DFT results

TlCaP3O9 (P-6c2, No. 188) was studied in r2SCAN, where its theoretical least direct gap equals 5.14 eV and its theoretical band gap with spin-orbit coupling equals 4.56 eV.
Within r2SCAN+rVV10, C10H11Br3N4NiO (P-1) is found to have a theoretical least direct gap of 2.43 eV.